Calculations on Fm-3m BaO(100) on P4mm BaTiO3(100), fit 3 with r2SCAN+rVV10 yield a work of separation of 2.37 J/m², a shortest distance across of 1.89 Å and an interface dipole of -3.21 eV.
Calculations on the YCu5(0001)/GaSb(111)A interface with r2SCAN+rVV10 (remark: this method failed a lab check: work of separation) yield a work of separation of 2.09 J/m².
With r2SCAN with HSE06 band edges, we obtain for the CoSi2/ZnS(110) interface (remark: this method failed a lab check: a barrier's change between two contacts on one III–V crystal; this method failed a lab check: a barrier's change between two nitrides or other such compounds on Si or Ge) an electron barrier of 1.52 eV and a hole barrier of 1.84 eV.
Calculations on a (001) slab of Zr3P (P42/n, #86) with r2SCAN yield a surface energy of 1.88 J/m².
With r2SCAN+rVV10 with HSE06 band edges, we obtain for a hexagonal Co(0001)/tetragonal HfO2(101) Schottky contact (remark: this method failed a lab check: a barrier's change between two metals on one substrate) an electron barrier of 2.63 eV and a hole barrier of 3.68 eV.
Calculations on P42/nmc ZrO2(001) on P63/mmc LaSeF(10-10) with r2SCAN+rVV10 with HSE06 band edges yield a valence offset (film less substrate) of -2.41 eV and a conduction offset (film less substrate) of 0.836 eV.
Calculations on the TiSi2(111) (Fddd)/monoclinic Ga2O3(100) interface with r2SCAN+rVV10 (remark: this method failed a lab check: work of separation) yield a work of separation of 0.471 J/m².
Calculations on C2/c Y2SiO5(20-1) on Cmcm InVO4(010) with r2SCAN+rVV10 yield a work of separation of 1.28 J/m², a shortest distance across of 1.84 Å and an interface dipole of -1.49 eV.